We ran RPBE//rev-vdW-DF2 on the reaction (CH3)2NNH2* → CH3N(CH2)NH2* + H* on Ir(111) precovered with 1.9 (EtCp) per nm² (1.61 nm² cell) and found that its activation energy (Ea) relative to the adsorbed reactant state is 0.79 eV.
We ran RPBE//rev-vdW-DF2 on the reaction MoH2(EtCp)2* → MoH2(EtCp)* + (EtCp)* on Mo(110) precovered with 1.7 (EtCp) per nm² (1.75 nm² cell) (remark: an adsorbate's ring lies on the surface, and has nearly left its metal; only an estimate, as no saddle converged) and found that its activation energy (Ea) relative to the adsorbed reactant state is 0.79 eV.
When the surface reaction SiCl2I2_ads → SiClI2_ads + Cl_ads on CoSi2(110), Co/Si termination is calculated with rev-vdW-DF2 (remark: this method missed its lab check), the activation energy (Ea) relative to the adsorbed reactant state is 0.55 eV and the TS energy vs. gas-phase reactant is -0.44 eV.
When N2O* → N2* + O* on Ru(0001) precovered with 1.3 hfac nm⁻² (1.59 nm² cell, hfac: hexafluoroacetylacetonate) is calculated with rev-vdW-DF2 (remark: this method missed its lab check on clean surfaces' barriers), the activation energy (Ea) relative to the adsorbed reactant state is 0.11 eV, the activation barrier for the back reaction starting from separately adsorbed products is 3.11 eV and the TS energy vs. gas-phase reactant is -1.09 eV.